| formula | symmetry | theory | volume [Å³/atom] |
|---|---|---|---|
| orthorhombic MgZn2Te3 | Imm2, #44 | r²SCAN+D3(BJ) | 29.7 |
| Pd3PtS4 | Fmmm | DFT (r2SCAN) | 18.8 |